First-principles data

| compound | case | theory | remark | Bader charge of the reacting Al atom at the transition state [e] | Bader charge of the reacting N atom at the transition state [e] |
|---|---|---|---|---|---|
| otherwise bare AlN(101̄0) | reaction NH3(g) + H* → NH2* + H2(g) (exchange with a surface group; the molecule's H atom bonds to the surface group's H atom, and the rest of the molecule stays on the surface) at a surface Al atom, 1.23 nm² cell | r2SCAN+rVV10 | the saddle covers only a later part of the step; the saddle may be that of another motion | 2.52 | -1.56 |